DFT results

| crystal | symmetry | theory | result |
|---|---|---|---|
| In3 Pd1 Sn1 | C2/m | DFT-r2SCAN | unscreened free-electron (Drude) plasma energy 5.69 eV; smallest eigenvalue of the unscreened plasma frequency tensor 5.18 eV; lowest plasmon energy 11.74 eV; −ε′/ε″ (633 nm) 0.83; percentage of solar radiation absorbed by an opaque slab 23 %; VLT (10 nm film) 17 % |
| K2 Se5 U2 | Cmce | r2SCAN+rVV10 | computed smallest valence-to-conduction band separation at the same k-point 0.47 eV |
| As2 C3 Sc8 | C2/m | DFT-r2SCAN | Vzz(As) -6.59 ×10²¹ V/m²; ηQ(As) 0.15; magnitude of CQ(As) 49.6 MHz; highest nuclear quadrupole resonance frequency of arsenic 24.9 MHz |
| Eu2Pt2In | C2/c | DFT-r2SCAN | Eu 5d contribution to N(EF) in states per eV per Eu atom 0.36; Eu 4f contribution to N(EF) in states per eV per Eu atom 0.66; Pt 5d contribution to N(EF) in states per eV per Pt atom 0.18; In 5s contribution to N(EF) in states per eV per In atom 0.039; In 5p contribution to N(EF) in states per eV per In atom 0.51 |
| Mn3 Nb1 V2 | P4/mmm | DFT-r2SCAN | V/N 14.1 Å^3/atom |
| Ca1 Ni2 O4 | P2/c | r2SCAN+U shifted to the HSE06 gap | computed onset energy in excess of the band gap Eg 0.22 eV; E_onset (direct absorption, α = 10/μm) 2.77 eV; α at 589 nm (direct transitions only) 0.00 per μm; photovoltaic efficiency limit of a 0.5 μm film from direct optical transitions 13.3 % |
| As1 Na3 Se4 | I4̄3m | r2SCAN+rVV10 | distance to the convex hull 0.0 meV/atom; cohesive energy (E_coh) 3.00 eV/atom; crystal density 3.92 g/cm^3 |
| Ag1 Au1 Cu1 Zn2 | Cmcm | DFT-r2SCAN | average interband ε₂ between 800 and 2500 nm 36 |
| In3 Pd2 Rh1 | P4/mmm | DFT-r2SCAN | real relative permittivity (n² − k²) at 633 nm -3.4; Im(ε) at 633 nm 7.8 |
| Ag1 Cu2 F8 Ru1 | P1̄ | DFT-r2SCAN | effective valence band density of states (300 K) 1.3e+20 per cm³; valence-band separation Ev1 − Ev2 within the VBM spin channel 0.12 eV; splitting between the highest spin-up and highest spin-down valence states 0.27 eV |
| Rh3TlSnS2 | R-3m | r2SCAN shifted to the HSE06 gap+SOC | computed onset energy in excess of the band gap Eg 0.22 eV; E_onset (direct absorption, α = 10/μm) 0.77 eV; α at 589 nm (direct transitions only) 63 per μm; photovoltaic efficiency limit of a 0.5 μm film from direct optical transitions 2.4 % |
| CaLa5Ir4 | C2/m | DFT-r2SCAN | G-modulus 19.7 GPa; modulus of elasticity in tension 54.3 GPa; negative ratio of transverse to axial strain 0.37; crystal density 9.34 g/cm^3; incompressibility K 70.2 GPa; universal anisotropy factor AU 3.2 |
| Y2CuAuO4 | P-6m2 | r2SCAN shifted to the HSE06 gap | static refractive index n(0) 2.15; ε∞ 4.61; refractive index at 589 nm 2.24; zero-frequency electronic birefringence Δn(0) 0.131; optical birefringence at 589 nm 0.180; Abbe number 16 |
| Br4 Na1 Np1 | Imma | r2SCAN+rVV10 | V/N 34.4 Å^3/atom |
| ordered LaGe₀.₇₅Si₀.₂₅ | Pmm2 | DFT-r2SCAN | plasma frequency ωp 2.88 eV; rms Fermi velocity ⟨v_F²⟩^(1/2) 4.04 ×10⁵ m/s; ρλ 24.9 ×10⁻¹⁶ Ω m²; min. plasma freq. 1.90 eV; maximum Drude plasma frequency 3.96 eV; best-axis ρλ 13.4 ×10⁻¹⁶ Ω m² |
| Ru2 Se2 Y7 | Imm2 | DFT-r2SCAN | magnetic moment 0.10 μ_B/atom |